Simulation summary

Ir4Rh (R-3m), (10-11) surface, 7.0 Å film by vdW-DF-C09 -> density of states within about 0.2 eV of the Fermi energy 1.351 states/eV per atom
tetragonal Ge2Ir2Tb(100) surface (P4/nmm), 6.3 Å film by DFT (PBEsol) -> density of states within about 0.2 eV of the Fermi energy 1.783 states/eV per atom, spin polarisation near the Fermi level -72.93 %, largest local magnetic moment (spin contribution) 5.843 μ_B